First-principles data

crystal, method, remark, log10 of an upper bound on the high-pressure rate constant in s⁻¹ (200 °C), log10 of an upper bound on the high-pressure rate constant in s⁻¹ (300 °C), log10 of an upper bound on the high-pressure rate constant in s⁻¹ (400 °C)
gas-phase reaction TiCl3(O2CH) → TiCl3 + O2CH, a collision-limit estimate on PBE0-D3(BJ), not checked against measurements, -20.7, -13.7, -8.9